Calculated properties

Compound  Space group  Theory  Result
tetragonal V₅W₂Fe  I4/mmm  r2SCAN meta-GGA  states at Fermi level with spin-orbit coupling 0.70 per eV per atom; cohesive energy with spin-orbit coupling 5.41 eV/atom
orthorhombic W₃B₂  Immm  r2SCAN meta-GGA  mean Bader charge (W) 0.60 e; mean Bader charge (B) -0.91 e